Relaxed structures from a DFT study of interstitial F at the Frank partial of vacancy type in Si (Fd-3m)

They can include metastable forms and reference structures, such as a clean host or a free molecule. Learned potentials proposed many of the starting structures, and made any amorphous part.

The defect in the dipole's cell (FSi616, net moment 1 μB), relaxed in r2SCAN:
617
Lattice="21.269 -20.057 -2.2998 19.0102 20.057 1.6686 0 0 15.3992" pbc="T T T"
Si 31.864 -7.064 -0.557
Si 34.038 -6.062 -0.587
Si 34.06 -3.67 -0.605
Si 29.556 -3.251 -0.59
Si 36.287 -2.789 -0.621
Si 22.997 -13.39 -0.361
Si 23.027 -11.04 -0.365
Si 29.715 -10.607 -0.448
Si 25.254 -10.177 -0.395
Si 25.284 -7.823 -0.395
Si 20.742 -7.296 -0.357
Si 27.471 -6.837 -0.435
Si 20.734 -4.989 -0.353
Si 27.484 -4.474 -0.414
Si 22.937 -4.216 -0.363
Si 18.599 -1.134 -0.367
Si 18.444 -17.276 -0.335
Si 20.715 -16.524 -0.345
Si 20.742 -14.174 -0.339
Si 16.188 -13.313 -0.299
Si 16.201 -10.95 -0.292
Si 18.484 -10.337 -0.328
Si 18.501 -8.018 -0.336
Si 14.021 -6.871 -0.291
Si 14.038 -4.539 -0.328
Si 16.344 -4.165 -0.344
Si 22.767 -1.934 -0.294
Si 11.76 -9.698 -0.189
Si 11.731 -7.314 -0.161
Si 24.878 -1.111 -0.226
Si 7.356 -6.045 -0.081
Si 24.863 1.157 -0.13
Si 7.391 -3.63 -0.042
Si 9.661 -2.881 -0.047
Si 2.821 -0.383 0.043
Si 27.147 1.389 0.026
Si 7.311 0.439 0.131
Si 9.547 -0.347 0.243
Si 30.751 0.342 1.058
Si 32.982 -0.438 1.197
Si 30.743 -3.922 1.334
Si 32.916 -2.877 1.305
Si 13.181 -1.362 1.277
Si 39.708 -0.38 1.306
Si 37.464 0.397 1.283
Si 30.727 -6.341 1.374
Si 15.459 -1.135 1.433
Si 30.625 2.913 1.367
Si 32.89 3.668 1.372
Si 32.922 6.089 1.413
Si 26.37 -13.263 1.537
Si 26.399 -10.889 1.525
Si 28.579 -9.892 1.485
Si 28.618 -7.506 1.48
Si 24.128 -7.144 1.538
Si 26.311 -3.87 1.534
Si 15.434 1.13 1.529
Si 28.539 7.403 1.519
Si 28.516 9.778 1.533
Si 21.863 -17.288 1.577
Si 24.121 -16.491 1.57
Si 17.32 -14.12 1.616
Si 24.142 -14.13 1.562
Si 19.597 -13.421 1.59
Si 19.625 -11.082 1.592
Si 21.88 -10.318 1.565
Si 15.109 -10.088 1.641
Si 21.9 -7.985 1.564
Si 15.108 -7.744 1.627
Si 17.399 -7.239 1.592
Si 17.42 -4.941 1.581
Si 24.122 -4.816 1.556
Si 19.64 -4.225 1.575
Si 12.966 -3.649 1.595
Si 19.614 -1.919 1.565
Si 21.759 -1.15 1.627
Si 17.543 1.951 1.603
Si 26.259 6.913 1.618
Si 24.078 10.984 1.618
Si 24.093 13.345 1.626
Si 12.835 -10.637 1.715
Si 26.079 -1.577 1.705
Si 21.711 1.151 1.676
Si 17.357 4.229 1.678
Si 23.944 4.188 1.662
Si 12.771 4.422 1.738
Si 26.246 4.577 1.654
Si 19.557 5.006 1.67
Si 19.545 7.313 1.676
Si 14.987 7.807 1.713
Si 21.783 8.041 1.656
Si 15.02 10.167 1.714
Si 21.798 10.36 1.65
Si 17.247 11.043 1.685
Si 17.279 13.395 1.681
Si 19.534 14.187 1.662
Si 19.565 16.536 1.668
Si 21.837 17.291 1.661
Si 8.411 -6.982 1.83
Si 10.657 -6.36 1.789
Si 10.662 -3.943 1.837
Si 23.855 1.915 1.775
Si 12.797 6.799 1.752
Si 10.562 10.592 1.766
Si 3.977 -3.551 1.911
Si 6.246 -2.799 1.9
Si 3.994 2.797 1.944
Si 10.691 3.145 1.932
Si 6.228 3.656 1.935
Si 6.239 6.048 1.909
Si 8.415 7.048 1.876
Si 6.194 -0.388 2.03
Si 27.693 0.131 2.014
Si 3.958 0.406 1.98
Si 10.566 0.681 2.224
Si 29.729 -0.672 2.935
Si 12.607 -0.115 3.144
Si 34.089 0.405 3.146
Si 34.051 -3.654 3.237
Si 29.594 -3.146 3.237
Si 36.283 -2.788 3.226
Si 36.324 -0.393 3.194
Si 31.866 -7.064 3.297
Si 34.038 -6.05 3.261
Si 34.034 2.821 3.275
Si 36.303 3.572 3.263
Si 29.62 3.979 3.338
Si 29.716 -10.607 3.404
Si 27.485 -6.803 3.415
Si 27.514 -4.424 3.43
Si 16.456 -1.898 3.378
Si 14.226 1.586 3.449
Si 29.622 6.405 3.392
Si 31.865 7.031 3.353
Si 18.441 -17.275 3.512
Si 20.714 -16.522 3.504
Si 20.743 -14.172 3.51
Si 22.999 -13.385 3.489
Si 16.184 -13.318 3.549
Si 23.031 -11.034 3.484
Si 18.482 -10.339 3.521
Si 25.26 -10.165 3.455
Si 18.498 -8.021 3.514
Si 25.294 -7.805 3.455
Si 20.738 -7.299 3.493
Si 20.729 -4.992 3.498
Si 14.036 -4.542 3.521
Si 16.342 -4.167 3.505
Si 22.93 -4.219 3.489
Si 18.599 -1.135 3.48
Si 18.55 1.165 3.531
Si 25.171 7.777 3.548
Si 25.17 10.122 3.535
Si 27.439 10.691 3.472
Si 16.199 -10.955 3.557
Si 14.018 -6.875 3.557
Si 22.759 -1.939 3.557
Si 24.868 -1.119 3.626
Si 20.693 1.936 3.592
Si 27.319 3.674 3.575
Si 13.972 3.87 3.638
Si 20.651 4.242 3.591
Si 16.162 4.821 3.614
Si 22.868 4.962 3.587
Si 16.155 7.148 3.63
Si 22.884 7.261 3.578
Si 18.382 7.996 3.605
Si 18.4 10.328 3.605
Si 13.879 10.883 3.646
Si 20.653 11.099 3.58
Si 13.91 13.258 3.636
Si 20.681 13.438 3.582
Si 16.135 14.136 3.61
Si 22.957 14.143 3.559
Si 16.16 16.5 3.604
Si 18.416 17.299 3.596
Si 11.757 -9.706 3.656
Si 11.728 -7.319 3.688
Si 24.841 1.148 3.725
Si 11.662 7.492 3.69
Si 11.7 9.88 3.685
Si 7.354 -6.04 3.767
Si 7.39 -3.627 3.808
Si 9.661 -2.88 3.803
Si 9.557 6.318 3.8
Si 2.82 -0.383 3.894
Si 0.575 0.392 3.87
Si 27.118 1.382 3.883
Si 7.365 2.873 3.863
Si 9.545 3.89 3.85
Si 7.312 0.439 3.981
Si 9.548 -0.346 4.092
Si 30.74 0.363 4.924
Si 32.972 -0.427 5.043
Si 13.182 -1.362 5.126
Si 37.46 0.398 5.131
Si 30.723 -6.325 5.218
Si 30.739 -3.892 5.168
Si 32.915 -2.866 5.157
Si 39.705 -0.38 5.155
Si 30.621 2.905 5.219
Si 32.888 3.658 5.215
Si 28.578 -9.887 5.333
Si 28.619 -7.499 5.327
Si 15.461 -1.135 5.282
Si 32.92 6.079 5.258
Si 28.55 7.361 5.339
Si 21.863 -17.288 5.426
Si 24.12 -16.491 5.419
Si 24.142 -14.129 5.411
Si 19.597 -13.421 5.439
Si 26.37 -13.261 5.386
Si 19.625 -11.082 5.44
Si 26.4 -10.886 5.374
Si 21.88 -10.317 5.414
Si 21.9 -7.984 5.413
Si 17.397 -7.24 5.441
Si 24.128 -7.143 5.387
Si 17.418 -4.942 5.431
Si 24.126 -4.815 5.402
Si 19.636 -4.226 5.425
Si 26.317 -3.867 5.379
Si 12.966 -3.649 5.444
Si 19.609 -1.92 5.415
Si 15.435 1.13 5.378
Si 28.52 9.75 5.37
Si 17.319 -14.12 5.464
Si 15.108 -10.089 5.489
Si 15.107 -7.745 5.476
Si 21.751 -1.151 5.476
Si 21.7 1.15 5.528
Si 17.544 1.95 5.453
Si 17.358 4.228 5.528
Si 23.947 4.185 5.511
Si 26.251 4.568 5.499
Si 19.557 5.006 5.52
Si 26.263 6.904 5.465
Si 19.544 7.312 5.525
Si 21.782 8.04 5.505
Si 21.797 10.359 5.5
Si 17.248 11.042 5.535
Si 24.077 10.983 5.467
Si 24.093 13.345 5.475
Si 17.28 13.395 5.531
Si 19.535 14.187 5.512
Si 19.565 16.537 5.519
Si 21.837 17.291 5.511
Si 12.834 -10.638 5.562
Si 10.657 -6.361 5.636
Si 26.072 -1.579 5.558
Si 23.842 1.914 5.629
Si 12.772 4.42 5.587
Si 12.799 6.796 5.601
Si 14.988 7.805 5.563
Si 15.021 10.165 5.564
Si 10.563 10.59 5.619
Si 8.41 -6.982 5.672
Si 10.662 -3.944 5.686
Si 8.417 7.048 5.727
Si 3.977 -3.551 5.761
Si 6.246 -2.798 5.75
Si 3.958 0.406 5.83
Si 3.994 2.798 5.795
Si 10.691 3.144 5.781
Si 6.229 3.656 5.785
Si 6.24 6.048 5.759
Si 6.195 -0.387 5.88
Si 27.687 0.126 5.865
Si 10.566 0.68 6.074
Si 29.721 -0.676 6.791
Si 36.321 -0.393 7.043
Si 12.608 -0.115 6.994
Si 34.085 0.407 6.994
Si 31.869 -7.069 7.133
Si 34.038 -6.051 7.109
Si 34.052 -3.654 7.084
Si 29.593 -3.152 7.088
Si 36.284 -2.787 7.077
Si 34.032 2.823 7.123
Si 36.302 3.573 7.112
Si 16.457 -1.896 7.229
Si 29.62 3.977 7.189
Si 29.621 6.403 7.237
Si 31.865 7.03 7.197
Si 22.999 -13.386 7.339
Si 23.031 -11.034 7.334
Si 29.716 -10.607 7.25
Si 25.259 -10.166 7.305
Si 25.294 -7.807 7.304
Si 20.739 -7.299 7.342
Si 27.484 -6.805 7.264
Si 20.729 -4.992 7.346
Si 27.514 -4.427 7.279
Si 22.93 -4.22 7.336
Si 18.6 -1.134 7.332
Si 14.226 1.586 7.299
Si 27.439 10.692 7.304
Si 18.442 -17.274 7.36
Si 20.715 -16.522 7.354
Si 20.743 -14.172 7.359
Si 16.186 -13.314 7.397
Si 16.2 -10.951 7.405
Si 18.483 -10.338 7.37
Si 18.499 -8.019 7.363
Si 14.02 -6.872 7.406
Si 14.037 -4.539 7.37
Si 16.343 -4.165 7.356
Si 22.751 -1.94 7.406
Si 18.548 1.165 7.383
Si 20.691 1.936 7.446
Si 27.318 3.67 7.426
Si 20.653 4.241 7.441
Si 22.87 4.961 7.435
Si 22.885 7.26 7.426
Si 25.172 7.774 7.393
Si 25.17 10.12 7.382
Si 20.653 11.099 7.43
Si 20.681 13.438 7.432
Si 22.957 14.143 7.408
Si 18.414 17.3 7.446
Si 11.758 -9.7 7.501
Si 11.73 -7.315 7.535
Si 24.858 -1.119 7.475
Si 13.972 3.87 7.488
Si 16.162 4.82 7.463
Si 16.156 7.147 7.48
Si 11.665 7.487 7.539
Si 18.382 7.995 7.455
Si 11.705 9.874 7.533
Si 18.4 10.328 7.455
Si 13.88 10.885 7.494
Si 13.911 13.262 7.482
Si 16.136 14.137 7.459
Si 16.158 16.501 7.452
Si 7.356 -6.045 7.615
Si 24.835 1.148 7.575
Si 9.559 6.317 7.65
Si 7.392 -3.63 7.657
Si 9.662 -2.882 7.652
Si 2.82 -0.382 7.743
Si 0.574 0.393 7.719
Si 27.113 1.377 7.73
Si 7.365 2.872 7.713
Si 9.547 3.889 7.7
Si 7.312 0.438 7.831
Si 9.548 -0.347 7.942
Si 30.736 0.349 8.78
Si 32.973 -0.435 8.89
Si 30.751 -3.932 9.001
Si 32.917 -2.875 9.009
Si 13.182 -1.363 8.976
Si 39.705 -0.38 9.004
Si 37.46 0.398 8.978
Si 30.73 -6.349 9.057
Si 15.46 -1.135 9.133
Si 30.623 2.918 9.077
Si 32.888 3.668 9.061
Si 32.921 6.088 9.105
Si 26.369 -13.264 9.236
Si 26.398 -10.891 9.223
Si 28.578 -9.894 9.181
Si 28.62 -7.509 9.174
Si 24.127 -7.145 9.236
Si 26.312 -3.874 9.225
Si 15.434 1.13 9.23
Si 28.537 7.401 9.162
Si 28.514 9.776 9.209
Si 21.863 -17.288 9.276
Si 24.12 -16.492 9.268
Si 17.321 -14.115 9.314
Si 24.141 -14.131 9.26
Si 19.599 -13.419 9.289
Si 19.626 -11.08 9.289
Si 21.881 -10.317 9.263
Si 15.115 -10.079 9.337
Si 21.9 -7.985 9.261
Si 15.111 -7.736 9.325
Si 17.401 -7.235 9.291
Si 17.421 -4.938 9.281
Si 24.123 -4.817 9.25
Si 19.641 -4.224 9.275
Si 12.967 -3.649 9.294
Si 19.612 -1.918 9.267
Si 21.755 -1.149 9.33
Si 17.542 1.95 9.305
Si 26.252 4.569 9.348
Si 26.261 6.907 9.313
Si 21.798 10.359 9.349
Si 24.078 10.983 9.314
Si 24.093 13.345 9.324
Si 12.84 -10.62 9.41
Si 26.055 -1.587 9.407
Si 21.705 1.151 9.381
Si 17.357 4.229 9.378
Si 23.948 4.187 9.361
Si 12.772 4.42 9.438
Si 19.558 5.006 9.369
Si 19.545 7.313 9.375
Si 14.988 7.806 9.412
Si 21.784 8.041 9.354
Si 15.021 10.165 9.413
Si 17.248 11.043 9.385
Si 17.28 13.395 9.381
Si 19.535 14.187 9.362
Si 19.564 16.537 9.368
Si 21.837 17.291 9.36
Si 8.412 -6.983 9.524
Si 10.658 -6.36 9.486
Si 10.662 -3.943 9.536
Si 23.848 1.915 9.483
Si 12.799 6.797 9.453
Si 10.565 10.588 9.461
Si 3.977 -3.552 9.61
Si 6.246 -2.8 9.599
Si 3.994 2.797 9.643
Si 10.692 3.144 9.632
Si 6.229 3.656 9.634
Si 6.24 6.048 9.609
Si 8.417 7.048 9.575
Si 6.195 -0.389 9.729
Si 27.672 0.111 9.711
Si 3.958 0.406 9.68
Si 10.567 0.68 9.924
Si 29.691 -0.821 10.558
Si 12.607 -0.116 10.844
Si 34.09 0.41 10.831
Si 34.059 -3.669 10.925
Si 29.578 -3.239 10.912
Si 36.285 -2.787 10.926
Si 36.326 -0.392 10.892
Si 31.864 -7.065 10.989
Si 34.038 -6.06 10.957
Si 34.036 2.831 10.963
Si 36.307 3.576 10.963
Si 29.591 4.109 10.977
Si 31.871 7.053 11.041
Si 29.715 -10.609 11.101
Si 27.474 -6.832 11.112
Si 27.496 -4.466 11.123
Si 16.457 -1.896 11.079
Si 14.225 1.586 11.149
Si 29.608 6.495 11.066
Si 18.442 -17.275 11.212
Si 20.714 -16.524 11.204
Si 20.741 -14.174 11.21
Si 22.997 -13.389 11.189
Si 16.207 -13.288 11.249
Si 23.027 -11.039 11.184
Si 18.492 -10.328 11.22
Si 25.255 -10.175 11.154
Si 18.504 -8.011 11.213
Si 25.287 -7.82 11.153
Si 20.744 -7.293 11.192
Si 20.734 -4.987 11.197
Si 14.038 -4.539 11.221
Si 16.344 -4.165 11.206
Si 22.935 -4.216 11.187
Si 18.599 -1.134 11.183
Si 18.548 1.166 11.234
Si 25.172 7.78 11.242
Si 25.17 10.124 11.232
Si 27.44 10.69 11.159
Si 16.21 -10.931 11.256
Si 14.021 -6.871 11.257
Si 22.759 -1.936 11.26
Si 24.867 -1.114 11.334
Si 20.691 1.937 11.296
Si 27.316 3.681 11.284
Si 13.972 3.87 11.339
Si 20.652 4.243 11.29
Si 16.161 4.821 11.313
Si 22.868 4.964 11.284
Si 16.156 7.148 11.33
Si 22.885 7.263 11.276
Si 18.382 7.996 11.305
Si 18.4 10.328 11.305
Si 13.879 10.883 11.343
Si 20.654 11.099 11.279
Si 13.911 13.258 11.329
Si 20.681 13.438 11.281
Si 16.135 14.137 11.309
Si 22.958 14.142 11.258
Si 16.159 16.501 11.301
Si 18.415 17.3 11.295
Si 11.76 -9.699 11.356
Si 11.73 -7.313 11.387
Si 24.859 1.154 11.426
Si 11.662 7.491 11.389
Si 11.701 9.879 11.384
Si 7.356 -6.045 11.467
Si 7.391 -3.63 11.507
Si 9.661 -2.881 11.503
Si 9.545 3.89 11.55
Si 9.557 6.318 11.499
Si 2.82 -0.383 11.592
Si 0.574 0.392 11.568
Si 27.144 1.38 11.582
Si 7.365 2.872 11.562
Si 7.312 0.438 11.68
Si 9.547 -0.347 11.792
Si 30.761 -0.219 12.6
Si 33.061 -0.485 12.747
Si 13.181 -1.362 12.826
Si 37.463 0.398 12.83
F 30.425 1.645 12.839
Si 30.72 -6.34 12.917
Si 30.732 -3.916 12.868
Si 32.93 -2.914 12.857
Si 39.708 -0.38 12.853
Si 30.643 3.416 12.948
Si 32.965 3.731 12.922
Si 28.575 -9.897 13.032
Si 28.616 -7.514 13.026
Si 15.459 -1.135 12.983
Si 32.939 6.144 12.96
Si 28.541 7.395 13.043
Si 21.862 -17.289 13.126
Si 24.119 -16.493 13.118
Si 24.14 -14.132 13.11
Si 19.6 -13.42 13.14
Si 26.368 -13.266 13.086
Si 19.626 -11.08 13.141
Si 26.397 -10.893 13.074
Si 21.881 -10.318 13.114
Si 21.901 -7.984 13.112
Si 17.403 -7.234 13.142
Si 24.129 -7.146 13.086
Si 17.423 -4.937 13.131
Si 24.127 -4.817 13.101
Si 19.642 -4.223 13.125
Si 26.319 -3.876 13.076
Si 12.967 -3.649 13.145
Si 19.612 -1.917 13.117
Si 15.433 1.13 13.08
Si 28.517 9.774 13.071
Si 17.322 -14.116 13.167
Si 15.117 -10.077 13.191
Si 15.112 -7.735 13.177
Si 21.755 -1.148 13.18
Si 21.71 1.153 13.228
Si 17.542 1.951 13.154
Si 17.357 4.229 13.228
Si 23.943 4.19 13.21
Si 26.244 4.585 13.198
Si 19.557 5.007 13.219
Si 26.259 6.918 13.164
Si 19.545 7.313 13.225
Si 21.783 8.041 13.205
Si 21.798 10.36 13.199
Si 17.248 11.042 13.234
Si 24.079 10.984 13.166
Si 24.094 13.345 13.174
Si 17.28 13.395 13.231
Si 19.535 14.186 13.211
Si 19.565 16.536 13.218
Si 21.837 17.29 13.21
Si 12.842 -10.617 13.266
Si 10.658 -6.36 13.338
Si 26.086 -1.583 13.254
Si 23.855 1.919 13.328
Si 12.771 4.422 13.288
Si 12.797 6.799 13.302
Si 14.987 7.807 13.262
Si 15.02 10.166 13.263
Si 10.56 10.59 13.315
Si 8.412 -6.983 13.377
Si 10.662 -3.943 13.386
Si 6.247 -2.8 13.449
Si 8.415 7.047 13.425
Si 3.977 -3.552 13.46
Si 3.958 0.405 13.529
Si 3.994 2.796 13.493
Si 10.69 3.144 13.481
Si 6.228 3.655 13.484
Si 6.238 6.046 13.458
Si 6.195 -0.388 13.579
Si 27.71 0.118 13.562
Si 10.565 0.681 13.774
Si 29.675 -0.827 14.555
Si 36.333 -0.394 14.745
Si 12.606 -0.115 14.694
Si 34.1 0.409 14.71
Si 34.041 2.83 14.839
Si 36.31 3.575 14.814
Si 16.456 -1.896 14.929
Si 31.874 7.057 14.912
Si 14.224 1.586 14.999
Si 29.599 4.113 14.968
Si 29.613 6.499 14.972
Si 27.44 10.69 15.017
Si 18.55 1.166 15.082
Si 20.694 1.937 15.143
Si 27.308 3.692 15.123
Si 20.651 4.243 15.14
Si 22.868 4.965 15.136
Si 22.885 7.263 15.127
Si 25.172 7.781 15.097
Si 25.17 10.125 15.084
Si 20.654 11.099 15.129
Si 20.681 13.438 15.131
Si 22.958 14.142 15.108
Si 18.416 17.3 15.145
Si 13.971 3.871 15.188
Si 16.161 4.821 15.163
Si 16.155 7.148 15.179
Si 11.661 7.492 15.239
Si 18.382 7.996 15.155
Si 11.7 9.88 15.234
Si 18.4 10.329 15.155
Si 13.879 10.884 15.194
Si 13.91 13.26 15.181
Si 16.134 14.137 15.158
Si 16.159 16.501 15.151
Si 9.557 6.318 15.349
Si 0.574 0.392 15.419
Si 7.364 2.872 15.412
Si 9.545 3.89 15.399
